BaGaBi2 in C2/c, No. 15 by r2SCAN => hyperbolic bandwidth 0.00 eV, chroma C* 3, CIE 1976 lightness (L*) 78, redness (a*) -2, yellowness (b*) -1, minimum principal-axis plasma energy ħω_p,min 2.06 eV
LaGaTe2 in P21/m, No. 11, (011) facet by r2SCAN => valence band maximum below the vacuum level 4.8 eV
MgSiAsP in I212121, No. 24 by r2SCAN+rVV10 => bulk modulus 73 GPa
LiSiB in P63mc, No. 186 by DD-RSH-CAM => calculated lowest direct band-to-band transition energy minus band gap in DD-RSH-CAM 0.81 eV
ordered Hg0.25Zn0.75Te in I-42m, No. 121, temperature: 600, bands: hse06, carriers: electrons, doping: 19 by phonons at Γ and the response to a field (r2SCAN+rVV10) => DC dielectric constant specified in the AMSET settings 12.5, ħω_po 17 meV
CuAu-I Ga0.5Al0.5As, bands: hse06, direction: fastest, kelvin: 300, field: 100, length: 50, deformation: 0.5 by ensemble Monte Carlo (on r2SCAN's valleys corrected by HSE06, with an input set by hand) (remark: with an input chosen by hand) => maximum electron drift velocity 1.48 10⁷ cm/s, applied field needed to bring electrons to 90% of their highest drift velocity 10 kV/cm, drop in electron drift velocity from its peak to its value at twice the peak field 10 %, electron v_d (100 kV/cm) 0.98 10⁷ cm/s, average energy per electron in an electric field of 100 kV/cm 0.824 eV, transient electron drift velocity averaged over the initial 50 nm at 100 kV/cm 2.86 10⁷ cm/s
CaSn2Sb2 in Cmcm, No. 63 by r2SCAN+rVV10 => modulus of elasticity in shear 21 GPa, modulus of elasticity in tension 53 GPa
6H-perovskite Ba3MgSb2O9 by HSE06, with r2SCAN's spin-orbit correction => calculated band gap energy E_g of the photodiode material 4.83 eV